Simulation summary

Task: estimate the HSE06 on r2SCAN geometries result for a Zn atom (bonded to 4 O; 2.37 Å from the defect) at interstitial H (charge -1; as a hydroxyl; nearest metals Zn at 2.4 Å, Zn at 2.4 Å, Zn at 2.5 Å, Ga at 2.6 Å and Zn at 2.8 Å) in non-crystalline Ga-Zn oxide of metal composition Ga:Zn = 1:5 (remark: such values missed their lab check; a learned potential made the glass; metals trap two of the electrons, and in HSE06 such forms are almost never as stable as charge +1).
Answer: C_Q (e²qQ/h) of ⁶⁷Zn 30.0 MHz

Q: What does HSE06 on r2SCAN geometries give for a Zn atom (bonded to 4 O; 3.44 Å from the defect) at an O vacancy (charge +2; the missing O was bonded to 2 In and 1 Zn; nearest metals In at 2.1 Å, Zn at 2.2 Å, In at 2.3 Å, Zn at 2.6 Å and Zn at 3.2 Å) in non-crystalline In-Zn oxide of metal composition In:Zn = 1:2 (remark: such values missed their lab check; a learned potential made the glass)?
A: The C_Q (e²qQ/h) of ⁶⁷Zn is 23.8 MHz.

Task: estimate the LAK on r2SCAN geometries result for a Zn atom (bonded to 4 O; 3.94 Å from the defect) at interstitial H (charge -1; as H on metal; nearest metals Zn at 1.6 Å, Zn at 2.0 Å, Zn at 3.2 Å, Ga at 3.2 Å and Zn at 3.5 Å) in non-crystalline Ga-Zn oxide of metal composition Ga:Zn = 1:1 (remark: such values missed their lab check; a learned potential made the glass; usually not the lowest form at this charge).
Answer: C_Q (e²qQ/h) of ⁶⁷Zn 19.5 MHz